A Ga atom (bonded to 4 O; 3.22 Å from the defect) at interstitial H (charge -1; as a hydroxyl; nearest metals Ga at 2.4 Å, Ga at 2.5 Å, Zn at 2.8 Å, Ga at 2.9 Å and Ga at 3.1 Å) in amorphous-phase InGaZnO₄ was studied in r2SCAN meta-GGA (remark: such values missed their lab check; a learned potential made the glass; metals trap two of the electrons, and in HSE06 such forms are almost never as stable as charge +1), where its ⁷¹Ga quadrupole coupling C_Q (eQV_zz/h) equals 10.5 MHz and its quadrupolar asymmetry equals 0.65.